Calculated properties

Q: What does HSE06 give for an YGaF$_6$(001) slab (Fm$\bar{3}$m) (film thickness 4.1 Å)?
A: The CBM depth below vacuum is 3.35 eV.

Q: What does r²SCAN give for the (11-20) surface of MgCd3S3Se (P3m1) (6.2 Å film)?
A: The CBM depth below vacuum is 3.68 eV.

Task: estimate the HSE06 result for a CaZnO$_2$(10$\bar{1}$0) slab (P3$_1$21) (film thickness 6.3 Å).
Answer: CBM depth below vacuum 1.98 eV

Q: What does PBEsol give for a Br dopant on an I site (next to 2 Mg and 1 Sr) in a sheet of SrMg$_2$I$_6$ (1 in every 18 substituted)?
A: The CBM depth below vacuum is 2.95 eV.

Q: What does HISS give for a BiInS$_3$(001) slab (Pnma) (film thickness 13.0 Å)?
A: The CBM depth below vacuum is 3.97 eV.

Q: What does LDA give for an ultrathin sheet of silicon diphosphide (SiP$_2$)?
A: The CBM depth below vacuum is 4.32 eV.

Q: What does MS0 give for a gamma-manganese(IV) oxide(001) slab (C2/m) (film thickness 19.6 Å) (remark: not the ground state)?
A: The CBM depth below vacuum is 6.34 eV.
Measurements on MnO2 (β, P42/mnm) find an electron affinity of 5.29 eV (pyrolytic, n-type, high vacuum after heat treatment).

Q: What does HISS give for an ultrathin sheet of La$_2$GeI$_2$ (P$\bar{3}$m1) (number of layers: 2)?
A: The CBM depth below vacuum is 4.51 eV.

Q: What does HSE06 give for a SnZnO$_2$(010) slab (Pm) (film thickness 8.5 Å)?
A: The CBM depth below vacuum is 2.89 eV.

Task: estimate the LDA result for a Ca$_4$PBr$_5$(010) slab (C2/m) (film thickness 8.3 Å).
Answer: CBM depth below vacuum 2.90 eV

Task: estimate the LDA result for a (100) film of Rb2PBr5 (about 12 Å thick (on the ordered crystal's own axes), with I for the outermost Br).
Answer: CBM depth below vacuum 3.80 eV

Task: estimate the PBEsol result for a (010) film of Li2PbO3 (about 14 Å thick).
Answer: CBM depth below vacuum 4.35 eV

Task: estimate the optB86b-vdW result for a Te dopant on a Se site (site 1 of 6) in a sheet of WMo$_4$S$_4$Se$_6$ (1 in every 12 substituted) (remark: doubtful).
Answer: CBM depth below vacuum 4.15 eV

Q: What does r²SCAN give for a SrSnS$_2$(100) slab (P2$_1$/m) (film thickness 8.4 Å)?
A: The CBM depth below vacuum is 3.02 eV.

Task: estimate the SCAN+rVV10 result for a Na$_2$Li$_2$SrP$_2$(11$\bar{2}$0) slab (R$\bar{3}$m) (film thickness 11.1 Å).
Answer: CBM depth below vacuum 2.41 eV

Q: What does WC give for an InSnBr$_3$(0001) slab (R$\bar{3}$) (film thickness 14.2 Å)?
A: The CBM depth below vacuum is 2.68 eV.

Task: estimate the r²SCAN result for an A-lanthanum(III) oxide(10$\bar{1}$1) slab (film thickness 8.9 Å).
Answer: CBM depth below vacuum 0.70 eV
Experimentally, La2O3 (P-3m1) has an electron affinity of 1.9 eV.

Task: estimate the PBEsol result for a HgTlCl(100) slab (P4/nmm) (film thickness 8.7 Å).
Answer: CBM depth below vacuum 3.92 eV

Q: What does LDA give for an Al$_3$PAs$_2$(010) slab (Imm2) (film thickness 17.9 Å)?
A: The CBM depth below vacuum is 4.64 eV.

Task: estimate the rVV10 result for an ultrathin sheet of BiSb$_2$GaTe$_6$ (Cm) (number of layers: 2).
Answer: CBM depth below vacuum 4.67 eV

Q: What does r²SCAN give for the (100) surface of PdSeI2 (P-1) (12.3 Å film)?
A: The CBM depth below vacuum is 5.25 eV.

Q: What does r2SCAN+SOC give for an YScAl$_2$N$_4$(11$\bar{2}$0) slab (R3m) (film thickness 7.8 Å)?
A: The CBM depth below vacuum is 2.22 eV.

Task: estimate the HISS result for a vanadium dopant on a Zr site in a sheet of ordered Zr$_{0.5}$Ti$_{0.5}$I$_2$ (1 in every 6 substituted).
Answer: CBM depth below vacuum 3.45 eV

Q: What does rev-vdW-DF2 give for the (11-20) surface of Si4CGe3 (P3m1) (9.2 Å film)?
A: The CBM depth below vacuum is 4.70 eV.

Task: estimate the r2SCAN+rVV10 result for the (100) surface of CsCuF3 (P4/mbm) (12.9 Å film).
Answer: CBM depth below vacuum 5.67 eV

Task: estimate the HSE06 result for a BiGaO$_3$(11$\bar{2}$0) slab (R$\bar{3}$) (film thickness 5.2 Å).
Answer: CBM depth below vacuum 2.61 eV

Q: What does PBEsol give for a (110) film of InP (about 10 Å thick, with N for the outermost P)?
A: The CBM depth below vacuum is 4.67 eV.

Q: What does HSE06 give for an ordered Ga$_{0.5}$Al$_{0.5}$Sb(100) slab (Pmn2$_1$) (film thickness 4.3 Å)?
A: The CBM depth below vacuum is 3.61 eV.

Q: What does HSE06 give for a Mg$_2$Cd$_3$S$_3$Se$_2$(100) slab (Imm2) (film thickness 8.3 Å)?
A: The CBM depth below vacuum is 3.69 eV.

Task: estimate the PBEsol result for an InAl$_2$As$_3$(100) slab (Cmc2$_1$) (film thickness 12.3 Å).
Answer: CBM depth below vacuum 4.01 eV

Q: What does HISS give for the (001) surface of K2TlCl3 (Immm) (6.7 Å film)?
A: The CBM depth below vacuum is 1.06 eV.

Task: estimate the optB88-vdW result for an ultrathin sheet of PdN$_2$O$_6$ (P2$_1$/c) (1-layer slab).
Answer: CBM depth below vacuum 5.56 eV